cyclic C(CHCH$_{3}$)CHCHCHCH adsorbed on Al-terminated Ni$_{2}$Al$_{3}$(10$\bar{1}$1) was studied in rev-vdW-DF2, where its d$_{min}$(C–Al), adsorbate C to surface Al equals 2.11 angstrom and its longest intra-adsorbate C-C bond length equals 1.52 angstrom.
Within rev-vdW-DF2, MoO2I2 adsorbed on Mo(110) precovered with 14.3 Zn per nm² (1.12 nm² cell) (remark: this method missed its lab check on clean surfaces; an adsorbed state may be short-lived; it may split as it lands) is found to have an adsorption energy, with more negative values meaning stronger binding of -1.62 eV and an adsorption energy penalty vs. the clean surface (positive = weaker binding) of 4.66 eV.
Within PBE0-D3(BJ)//ωB97X-D3(BJ), the gas-phase dissociation LaH(OEt)2 → LaH(OEt) + OEt (remark: not checked against measurements; a structure keeps a stray imaginary mode) is found to have a D_0 of 4.55 eV.
A Ni interstitial (Ni$_\text{i}$) in m-HfO$_{2}$ (in its lowest form at each charge) was studied in DD-r2SCAN (remark: the supercell may bias an open shell's anisotropy; not checked against measurements), where its formation energy shift per percent of tensile biaxial (001) strain, q = +1, at E$_{F}$ = E$_{V}$ equals -125 meV/% and its slope of defect formation energy vs. tensile strain, uniaxial stress along [100], charge +1, Fermi level at the valence band edge equals -56 meV/%.
Within r2SCAN meta-GGA, an O atom (bonded to 3 Ga; 2.60 Å from the defect) at an O vacancy holding two H (charge +2; as one H on metal and a hydroxyl; the missing O was bonded to 2 In and 1 Ga; nearest metals Ga at 1.9 Å, In at 2.3 Å, In at 2.4 Å, In at 3.4 Å and Ga at 3.5 Å) in amorphous In-Ga mixed oxide with a molar In-to-Ga ratio of 1:2 (remark: not checked against measurements; a learned potential made the glass; includes a lasting rearrangement of the glass; without the cell's charged background, about 0.2 eV higher per unit of positive charge; with the core hole its sign may differ) is found to have an initial-state contribution to the O 1s binding energy shift from the average over O atoms in the defect-free film of -0.17 eV and a ΔE$_{B}$(O 1s, initial state) with respect to the same site in the defect-free cell of -0.28 eV.
Cr substituting for Ti (Cr$_\text{Ti}$) in anatase (TiO$_{2}$) (net spin 1 μB at charge +3 and 2 μB at charge +2) was studied in r2SCAN + one-dimensional multiphonon theory with HSE06 coupling (remark: the same atoms are lower as another defect; the spin is unsure; a lower electronic state was found; the carrier changes its orbital on the way; the host also self-traps holes; such values missed their lab check badly, and real capture can be far faster), where its direct multiphonon hole capture cross-section at 300 K, charge state +2 equals 8.7e-18 cm².
the gas-phase dissociative ionization e⁻ + Sn(iPr)(NMe2) → Sn(iPr) + NMe2⁺ (rearranged) + 2 e⁻ was studied in r2SCAN-D4//ωB97X-D3(BJ) (remark: not checked against measurements), where its thermochemical threshold at 0 K equals 8.57 eV.
Diffusion of Zn-site Al via Zn vacancies in cubic ZnS (path: the lowest for long-range travel, charge -1) was studied in r2SCAN meta-GGA (remark: not checked against measurements), where its energy barrier to migration with the cell volume changed hydrostatically by -1.5% equals 1.473 eV, its energy barrier to migration with the cell volume changed hydrostatically by +1.5% equals 1.540 eV, its minimum hopping barrier among orientations at ε$_{biaxial}$ = -2% in the (001) plane equals 1.316 eV, its migration energy at -1% strain under uniaxial stress along [110], most favorable orientation equals 1.442 eV and its migration energy at +1% strain under uniaxial stress along [110], most favorable orientation equals 1.487 eV.
Within ωB97X-D3(BJ), the gas-phase ligand-exchange reaction HfHF$_{3}$ + AlH$_{3}$ → HfH$_{2}$F$_{2}$ + AlH$_{2}$F is found to have a length of the first reactant's hafnium–fluorine bond undergoing reaction of 1.90 angstrom, a Mayer bond index for the Hf-F bond that reacts in the first reactant of 0.99, a Hirshfeld charge of Hf in the first reactant of 0.96 e, a length of the reacting Al–H bond in the second reactant of 1.59 angstrom, a Mayer bond index for the Al-H bond that reacts in the second reactant of 0.95 and a Hirshfeld partial charge on the Al atom of the second reactant of 0.49 e.
Within r2SCAN+rVV10, cation-deficient wurtzite Zn$_{0.67}$Mg$_{0.33}$O with 2.08% of cation sites vacant to compensate Ga on 4.17% of cation sites (stress-free, one quasi-random Zn29Mg16Ga2O48 cell) (remark: not checked against measurements) is found to have an ε$_{⊥}$(0) relative to c at fixed strain of 7.32 and an ε$_{zz}$ (static, z ∥ c) at constant strain of 8.68.
Within PBEsol ΔSCF on HSE06 geometries, an Al atom (bonded to 1 H at 1.62 Å and 4 O at 1.86 to 1.91 Å; bonded to the added H; 4.3 Å into the amorphous Al2O3 from the interface at the Ga face (0001) of GaN) at interstitial H (charge -1; 5.2 Å into the amorphous Al2O3 from the interface at the Ga face (0001) of GaN) in a stack of Al2O3 on GaN(0001) (remark: atoms' shifts narrowly missed their lab check; one small model of the interface; the glass has partly ordered; atoms move off their sites; the frozen core made Al's shifts 12% off in test molecules) is found to have an Al 2p core-electron binding energy shift (ΔCEBE), zeroed at the interior average of the amorphous Al$_{2}$O$_{3}$ film without the defect of -1.20 eV, an Al 2p initial-state shift with respect to the average binding energy in the interior of the amorphous Al$_{2}$O$_{3}$ without the defect of -0.95 eV and an Al 2p final-state shift, referenced to the mean peak position in the interior of the pristine amorphous Al$_{2}$O$_{3}$ of -0.25 eV.
An O atom (bonded to 1 Ga and 3 Zn; 3.66 Å from the defect) at interstitial H (charge -1; as a hydroxyl; nearest metals Zn at 2.3 Å, Zn at 2.4 Å, Ga at 2.6 Å, Zn at 2.6 Å and In at 3.0 Å) in amorphous InGaZnO_x (In/Ga/Zn molar ratio 1/3/6) was studied in r2SCAN meta-GGA (remark: such values missed their lab check; a learned potential made the glass; metals trap two of the electrons, and in HSE06 such forms are almost never as stable as charge +1; includes a lasting rearrangement of the glass), where its ¹⁷O quadrupole coupling C_Q (eQV_zz/h) equals -3.10 MHz and its η$_{Q}$ equals 0.78.